r2SCAN gives Sr2Ag5In4 [Fmmm] a mean atoms-in-molecules (AIM) charge on Sr of 1.40 e, a mean atoms-in-molecules (AIM) charge on Ag of -0.48 e and a mean atoms-in-molecules (AIM) charge on In of -0.09 e. r2SCAN+rVV10 gives InYTeS [R3m, No. 160] a mean atoms-in-molecules (AIM) charge on Y of 1.94 e, a mean atoms-in-molecules (AIM) charge on In of 0.56 e, a mean atoms-in-molecules (AIM) charge on Te of -1.14 e and a mean atoms-in-molecules (AIM) charge on S of -1.36 e. r2SCAN gives Y4Ra3O9 [R32, No. 155] a mean atoms-in-molecules (AIM) charge on Ra of 1.56 e, a mean atoms-in-molecules (AIM) charge on Y of 2.16 e and a mean atoms-in-molecules (AIM) charge on O of -1.48 e. r2SCAN+U gives FeMg14CaO16 [P4/mmm, No. 123] a mean atoms-in-molecules (AIM) charge on Ca of 1.47 e, a mean atoms-in-molecules (AIM) charge on Mg of 1.74 e, a mean atoms-in-molecules (AIM) charge on Fe of 1.39 e and a mean atoms-in-molecules (AIM) charge on O of -1.71 e. r2SCAN gives rock-salt MgSe a mean atoms-in-molecules (AIM) charge on Mg of 1.69 e and a mean atoms-in-molecules (AIM) charge on Se of -1.69 e. r2SCAN predicts that Ba2ZnF8 [C2/m] has a mean atoms-in-molecules (AIM) charge on Ba of 1.75 e, a mean atoms-in-molecules (AIM) charge on Zn of 1.71 e and a mean atoms-in-molecules (AIM) charge on F of -0.65 e. r2SCAN gives Na4B2O5 [C2/c] a mean atoms-in-molecules (AIM) charge on Na of 0.87 e, a mean atoms-in-molecules (AIM) charge on B of 2.39 e and a mean atoms-in-molecules (AIM) charge on O of -1.65 e. r2SCAN predicts that MnNi2Pd [P4/mmm] has a mean atoms-in-molecules (AIM) charge on Mn of 0.79 e, a mean atoms-in-molecules (AIM) charge on Ni of -0.08 e and a mean atoms-in-molecules (AIM) charge on Pd of -0.63 e. r2SCAN predicts that Ti3Ta2Co2 [C2/m] has a mean atoms-in-molecules (AIM) charge on Ti of 1.09 e, a mean atoms-in-molecules (AIM) charge on Ta of 0.03 e and a mean atoms-in-molecules (AIM) charge on Co of -1.66 e. r2SCAN predicts that TiHfSbAs [P63mc, No. 186] has a mean atoms-in-molecules (AIM) charge on Hf of 1.60 e, a mean atoms-in-molecules (AIM) charge on Ti of 1.37 e, a mean atoms-in-molecules (AIM) charge on Sb of -1.24 e and a mean atoms-in-molecules (AIM) charge on As of -1.73 e. r2SCAN gives SnAg3Ca4 [R-3m, No. 166] a mean atoms-in-molecules (AIM) charge on Ca of 1.34 e, a mean atoms-in-molecules (AIM) charge on Ag of -1.20 e and a mean atoms-in-molecules (AIM) charge on Sn of -1.78 e. r2SCAN+rVV10 gives C3H9IN6O [P-1, No. 2] a mean atoms-in-molecules (AIM) charge on C of 1.76 e, a mean atoms-in-molecules (AIM) charge on H of 0.52 e, a mean atoms-in-molecules (AIM) charge on O of -1.23 e, a mean atoms-in-molecules (AIM) charge on N of -1.33 e and a mean atoms-in-molecules (AIM) charge on I of -0.72 e. r2SCAN predicts that In4ZnIr2 [R-3m, No. 166] has a mean atoms-in-molecules (AIM) charge on Ir of -1.35 e, a mean atoms-in-molecules (AIM) charge on Zn of 0.23 e and a mean atoms-in-molecules (AIM) charge on In of 0.62 e. r2SCAN+rVV10 predicts that ordered In0.5Al0.5Sb [R3m, No. 160] has a mean atoms-in-molecules (AIM) charge on In of 0.52 e, a mean atoms-in-molecules (AIM) charge on Al of 1.76 e and a mean atoms-in-molecules (AIM) charge on Sb of -1.14 e. r2SCAN gives VFe3Co [P21/m] a mean atoms-in-molecules (AIM) charge on V of 0.85 e, a mean atoms-in-molecules (AIM) charge on Fe of -0.17 e and a mean atoms-in-molecules (AIM) charge on Co of -0.34 e. r2SCAN predicts that RuCeSi3 [I4mm, No. 107] has a mean atoms-in-molecules (AIM) charge on Ce of 1.52 e, a mean atoms-in-molecules (AIM) charge on Ru of -1.48 e and a mean atoms-in-molecules (AIM) charge on Si of -0.01 e.